DFT results

Compound	System	Method	Remark	Result
amorphous SiO2 with 4.1 OH per nm²	reaction O-[C10H23Si]* + MoO2Cl2 → O-MoOCl2(O[C10H23Si])* at a full inhibitor layer of (dimethylamino)dimethyl(octyl)silane (bound by SiMe2(nOct)(NMe2) + H* → SiC10H23* + C2H7N; 2.8 per nm²), 1.45 nm² cell	rev-vdW-DF2//r2SCAN+rVV10	not checked against measurements; one patch of a glass that a learned potential made; the slab has a lower form	energy of the adsorbed products relative to the separated reactants 0.04 eV
amorphous HfO2 with 6.7 F per nm²	reaction HfCl4 → HfCl3* + Cl* at a full inhibitor layer of aniline (bound by aniline → aniline*; 3.3 per nm²), less one molecule per cell,, 1.19 nm² cell, gas at 10 Pa	transition-state theory on optB88-vdW//r2SCAN+rVV10	not checked against measurements; a lower path may exist; from a constrained structure, not a true saddle; one patch of a glass that a learned potential made; the rate leaves out the wait in a deeper state, so may be far too fast; the slab has a lower form; the top may be a constrained point on the way into the layer; the top of the way in, as none of the reaction's own was located; with estimated vibrations	log10 of the rate constant from the adsorbed state in s⁻¹ at 250 °C 8.1
clean TiN(100)	reaction Rh(acac)3 → Rh(acac)2* + acac* (Rh(acac)3 = tris(acetylacetonato)rhodium), 1.78 nm² cell	optB88-vdW//r2SCAN+rVV10	r2SCAN+rVV10 missed its lab check on barriers; a higher saddle may lie on the way	transition-state energy relative to the separated reactants -3.56 eV
clean copper (111) surface	bis(ethylcyclopentadienyl)ruthenium adsorbed on a full inhibitor layer of imidazole (bound by imidazole → C3H3N2* + ½ H2; 6.1 per nm²), 1.48 nm² cell	transition-state theory on rev-vdW-DF2//r2SCAN+rVV10	not checked against measurements; with estimated vibrations	log10 of the rate coefficient for molecular desorption in s⁻¹ at 150 °C 12.5